Compound; Space group; System; Theory; Remark; Result
(100) LiF; -; ligand transfer F* + NbCl5 → Cl* + NbFCl4, which hands Cl to a top Li atom (originally bonded to 5 F), cell area 1.18 nm²; r2SCAN+rVV10; -; "zero-point energy correction to the activation barrier, relative to the adsorbed state 0.01 eV; ZPE(TS) − ZPE(separated reactants) 0.02 eV; ZPE correction to the adsorption energy before reaction 0.01 eV; zero-point energy correction to the reaction energy, from separated reactants to separated products 0.00 eV"
wurtzite AlN; P6₃mc, #186; Pd atom occupying an Al lattice site, q = -3; DFT-HSE06; "from a small supercell, whose images affect the defect strongly; rough, as an atom is too loosely held to be harmonic"; "spring constant along the Pd–N axis for each of the 2 nearest N atoms 5.5 eV/Å²; spring constant for stretching between palladium and the 3rd to 4th closest nitrogen atoms 2.6 eV/Å²"
aluminum phosphide (AlP); F-43m, #216; Zn_i at the Al-terminated core of the 30° Shockley partial, Burgers vector 1/6⟨112⟩, line along ⟨110⟩, glide plane (111), core structure: glide set, with its core atoms paired along the line, one defect per 15.5 Å of line; HSE06 on r2SCAN geometries; the same calculation in r2SCAN missed its lab check in Si; defect–dislocation binding energy for q = 0, positive for attraction 1.29 eV
hydroxylated (010) surface of β-Ga₂O₃ with terminal and bridging OH densities of 5.8 and 5.8 nm⁻², respectively; -; "reaction O-H* + O-Ga(OH)2* → (O)2Ga(OH)* + H2O (condensation; following O-H* + GaMe3 → O-GaMe2* + CH4 and then O-GaMe2* + H2O → O-GaMe(OH)* + CH4 and then O-GaMe(OH)* + H2O → O-Ga(OH)2* + CH4; the grafted Ga is bonded to one O and one OH of the surface), surface supercell of 1.37 nm²"; ωB97M-V//r2SCAN+rVV10; "not checked against measurements; a higher saddle may lie on the way; may be largely strain"; "activation energy 0.60 eV; activation energy of the reverse reaction starting from the adsorbed products 0.08 eV"
breakup of surface-bound HCOOH into adsorbed HCO and OH fragments on the (110) face of molybdenum already carrying 2.7 CH₂CHCH₂ per square nanometer; -; A = 1.12 nm²; harmonic transition-state theory on optB88-vdW//rev-vdW-DF2; the same calculation in rev-vdW-DF2 missed its lab check on clean surfaces' barriers; "log10 of the forward rate constant in s⁻¹ at 200 °C 10.5; log10 of the forward rate constant in s⁻¹ at 300 °C 11.0; log10 of the forward rate constant in s⁻¹ at 400 °C 11.4"
amorphous In-Ga-Zn oxide (In:Ga:Zn = 10:1:1); -; In atom (bonded to 6 O at 2.13 to 2.23 Å), defect-free, quenched sample 6; DFT-r2SCAN; "such values missed their lab check, which had only other elements; a learned potential made the glass; the sign means little, as η is near 1"; "¹¹⁵In NMR quadrupolar coupling parameter C_Q 91 MHz; η_Q 0.98"
otherwise H-covered 4H-SiC(11-20); -; "reaction N2(g) → N2* (addition to dangling bonds; one N atom bonds to each site) at two top atoms that face each other across a trough (bare Si and bare C), 1.07 nm² cell"; r2SCAN+rVV10; -; ZPE correction to the reaction energy, separated reactants → product 0.09 eV
amorphous InGaZnO4 (cooled at 270 K/ps); -; "H atom (neighbours Ga at 1.66 Å (which has 2 O), In at 2.06 Å (4 O); nearest O at 2.54 and 2.75 Å) at an O vacancy holding one H (charge 0; as H on metal; the missing O was bonded to 1 In, 1 Ga and 1 Zn; nearest metals Ga at 1.3 Å, Zn at 2.2 Å, In at 2.3 Å, In at 3.1 Å and Ga at 3.5 Å)"; DFT-r2SCAN; "not checked against measurements; a learned potential made the glass; it may ionize in a larger cell; this form is never the stable one in HSE06"; "isotropic hyperfine constant A_iso of ¹H 218 MHz; ¹H hyperfine interaction along the principal axis of weakest coupling 214 MHz; ¹H hyperfine coupling tensor principal component (intermediate in magnitude) 216 MHz; principal ¹H hyperfine coupling constant of greatest magnitude 223 MHz"
CF₂ on fluorinated α-Al₂O₃(1-102) with a terminal F coverage of 8.2 nm⁻² and a bridging F coverage of 8.2 nm⁻²; -; coverage 0.82 × 10¹⁴ cm⁻², molecular state; ωB97M-V//r2SCAN+rVV10; "not checked against measurements; the surface is metastable, as it has a lower form; a bond of the surface opens"; E_ads (negative for stable adsorption) -1.47 eV
hafnium oxide (HfO₂); Pca2₁, #29; complex of a F atom occupying an O lattice site and a C atom occupying an O lattice site, charge +2, spin 1/2, on the O site with 3 Hf at a mean 2.10 Å and the O site with 3 Hf at a mean 2.10 Å, about C1 symmetry, nucleus: F with 3 Hf at 2.15 to 2.43 Å, part of the defect, 2.76 Å from the atom with the most spin; PBEsol on HSE06 geometries; the electron may be partly the host's own; net unpaired spin inside the atomic Voronoi polyhedron 0.018 electrons
amorphous In2O3; -; "O atom (bonded to 3 In; 3.19 Å from the defect) at an O vacancy with one H 2.8 Å away (charge -1; as H on metal; the missing O was bonded to 4 In; the metals nearest to the vacant site are In at 1.8 Å, In at 2.1 Å, In at 2.1 Å, In at 2.6 Å and In at 3.7 Å)"; DFT-r2SCAN; "not checked against measurements; a learned potential made the glass; it may ionize in a larger cell; metals trap two of the electrons, and in HSE06 such forms are almost never as stable as charge +1; without the cell's charged background, about 0.2 eV higher per unit of positive charge; with the core hole its sign may differ"; "O 1s binding energy shift in the initial-state approximation, relative to the O mean in the pristine film -0.08 eV; initial-state chemical shift of the O 1s XPS binding energy from the same atom's defect-free value 0.16 eV"
amorphous oxide with a metal composition of In:Ga:Zn = 1:1:2; -; "O atom (bonded to 1 In, 1 Ga and 1 Zn; 2.51 Å from the defect) at an O vacancy holding one H (charge -1; as H on metal; the missing O was bonded to 1 In, 1 Ga and 1 Zn; nearest metals Ga at 1.7 Å, In at 2.2 Å, Zn at 2.4 Å, Zn at 3.1 Å and Zn at 3.2 Å)"; HSE06 on r2SCAN geometries; "such values missed their lab check; a learned potential made the glass; it may ionize in a larger cell; metals trap two of the electrons, and in HSE06 such forms are almost never as stable as charge +1"; electric quadrupole coupling constant C_Q of the O-17 nucleus 5.40 MHz
MoO(OH)Br₂ on the Mo/Si-terminated (110) surface of tetragonal MoSi₂; -; -; rev-vdW-DF2; -; "closest Mo(ads)–Si(surf) contact 2.49 Å; nearest-neighbour distance from adsorbate Mo to surface Mo 2.89 Å; closest Br(ads)–Mo(surf) contact 2.94 Å; closest O(ads)–Mo(surf) contact 2.08 Å; maximum Mo–Br bond distance in the adsorbate 2.66 Å; maximum Mo–O bond distance in the adsorbate 2.09 Å"
ZrSiO₄ in non-crystalline form; -; one Ne atom, most stable site in a single supercell, center 2.81 Å from the nearest unperturbed host atom, shortest guest–host distance d(Ne–O) = 2.83 Å; r2SCAN on r2SCAN+rVV10 geometries; "not checked against measurements; a learned potential made the glass"; E(host + dissolved gas) − E(host) − E(free gas) -0.05 eV
Ir; Fm-3m, #225; vacancy-mediated Rh diffusion, substitutional on the Ir site, paired with V_Ir; RPBE on r2SCAN geometries; the same calculation in r2SCAN missed its lab check on differences between solutes; "Q with thermal equilibrium vacancies 3.91 eV; diffusion activation energy at constant vacancy concentration 2.43 eV"
O vacancy near the Al₂O₃/In-terminated InP(001) interface; -; 4.6 Å into the amorphous Al2O3 from interface 1, the upper cation-terminated (001) face of InP against Al2O3, at a site bonded to 3 Al; DFT-HSE06; "one site in one model; one charge is only metastable; a charge may be bound only by the small cell; this method missed its lab check; includes rebonding"; "vertical charge transition level above the InP VBM (charge 0 → +1) 0.39 eV; Franck-Condon relaxation energy in charge state +1 after the vertical transition from 0 2.13 eV; total mass-weighted displacement, +1/0 11.4 amu^½ Å"